| Compound | Space group | System | Functional | Remark | Result |
|---|---|---|---|---|---|
| W2C | P-31m | Pd on C's site, the lowest of the inequivalent sites, rich limits set by the pure elements or spontaneous vacancies, ignoring other compounds | RPBE on r²SCAN geometries | not checked against measurements | solution energy of Pd under W-rich conditions, relative to bulk Pd 4.78 eV; solution energy of Pd under C-rich conditions, relative to bulk Pd 4.88 eV |
| NiSi2 | Fm-3m | Rh on Ni's site | optB86b-vdW on r²SCAN geometries | not checked against measurements | heat of solution of rhodium (references: bulk Rh and bulk Ni) -0.55 eV |
| RuTi | Pm-3m | Fe at the Ru position, Δμi ≤ 0 and vacancy E_f ≥ 0 as the only bounds on the rich limits, no limits from other compounds | optB86b-vdW on r²SCAN geometries | not checked against measurements | solution energy of Fe under Ru-rich conditions, relative to bulk Fe 0.70 eV; solution energy of Fe under Ti-rich conditions, relative to bulk Fe -0.82 eV |